Computed values

## bare Rh(111) substrate, ordered monolayer of the carboxylic acid C9H18O2 (R-COOH → RCOO* + ½ H2, R = octyl), 5.36 molecules/nm², 1 per cell
BEEF-vdW on rev-vdW-DF2 geometries results
remark: not checked against measurements
reaction energy per molecule (from the uncoated surface and the gas, negative if favourable): -1.07 eV
work function of the uncoated surface: 5.36 eV

## bare rutile TiO2(110), ordered monolayer of the carboxylic acid C12H22O2 (R-COOH → RCOO* + H*, R = undec-10-enyl, H* on a surface anion), 5.23 molecules per nm², 2 per cell
r²SCAN+rVV10 on rev-vdW-DF2 geometries results
remark: not checked against measurements; sensitive to the slab's thickness; not every molecule is bonded to the surface; protons moved, so the layer isn't quite the equation's product
reaction energy per molecule (from the uncoated surface and the gas, negative if favourable): -2.26 eV

## clean rutile SnO2(110), ordered monolayer of the amine C8H19N (R-NH2 → RNH2*, R = octyl), 2.33 molecules/nm², 1 per cell
rev-vdW-DF2 results
remark: not checked against measurements; sensitive to the slab's thickness
reaction energy per molecule (from the uncoated surface and the gas, negative if favourable): -2.53 eV
reaction energy per area (from the uncoated surface and the gas, negative if favourable): -5.9 eV/nm²

## clean RuAl(110), ordered monolayer of the alkyne C20H38 (R-C≡CH → RCC* + ½ H2, R = octadecyl), 3.19 molecules/nm², 2 per cell
BEEF-vdW on rev-vdW-DF2 geometries results
remark: not checked against measurements; r2SCAN+rVV10's magnetism here may be an artefact
reaction energy per molecule (from the uncoated surface and the gas, negative if favourable): -2.60 eV
work function of the uncoated surface: 4.92 eV

## bare Ir(111) substrate, ordered monolayer of the carboxylic acid C8H8O2 (R-COOH → RCOO* + ½ H2, R = benzyl), 4.49 molecules/nm², 2 per cell
optB88-vdW on rev-vdW-DF2 geometries results
remark: not checked against measurements; a thicker slab probably binds a little more strongly
reaction energy per molecule (from the uncoated surface and the gas, negative if favourable): -1.34 eV